Simulation summary

Q: What does LAK give for Sn4RuMg [I4/mcm] (r²SCAN geometry)?
A: The ⟨vF⟩ is 6.12 ×10⁵ m/s.

Task: estimate the r2SCAN with spin–orbit coupling result for LiSrGe2 [Pnma] (r2SCAN structure, axes b < a < c).
Answer: ⟨vF⟩ 6.39 ×10⁵ m/s